Calculated properties

When an O atom (bonded to 2 Ga and 1 Zn; 3.45 Å from the defect) at interstitial H (charge -1; as a hydroxyl; nearest metals Ga at 2.3 Å, In at 2.4 Å, Ga at 2.4 Å, Ga at 2.6 Å and In at 3.0 Å) in amorphous InGaZnO4 is calculated with r²SCAN (remark: not checked against measurements; a learned potential made the glass; metals trap two of the electrons, and in HSE06 such forms are almost never as stable as charge +1; includes a lasting rearrangement of the glass; without the cell's charged background, about 0.2 eV higher per unit of positive charge; with the core hole its sign may differ), the initial-state O 1s core-level shift (CLS) from the mean O binding energy in the defect-free film is -0.09 eV and the initial-state ΔBE(O 1s) vs. the same atom without the defect is -0.18 eV.